Calculated properties

| crystal | space group | method | bulk modulus [GPa] |
|---|---|---|---|
| tetragonal VCrW | I4mm, #107 | DFT-HSE06 | 276 |
| orthorhombic ordered Sc<sub>0.625</sub>Al<sub>0.375</sub>N | Pmmm, #47 | DFT-PBEsol | 221 |
| tetragonal BeCuAgSiS<sub>4</sub> | I-4, #82 | MACE-MPA-0 (machine-learned potential) | 73 |
| orthorhombic InAlBSb<sub>3</sub> | Pmn2<sub>1</sub>, #31 | DFT-PBEsol | 57 |